{"formula": "Ir(111)-(2×2) with 0.25 ML of O in fcc sites", "case": "surface Ir atom (bonded to 9 Ir, and to Cl of the adsorbate; 1.2 Å below the adsorbate-free surface's top heavy atom; one of 2 alike) beside intact adsorbed BCl3, at a coverage of 0.98/nm²", "xc": "RPBE ΔSCF on r2SCAN+rVV10 geometries", "remark": "its lab check passed, but had no case like this; partly dissociated, with a bond stretched by over 18%; a bond of the surface opens", "core-level Ir 4f7/2 binding energy (from the Fermi level, calibrated to one measured line) [eV]": 60.51, "core-level Ir 4f7/2 binding-energy shift (relative to the substrate's own line) [eV]": -0.30}